DFT results

1. Al$_{2}$BAs$_{3}$ (Imm2, No. 44): HSE06 hybrid DFT calculated bandgap energy 1.44 eV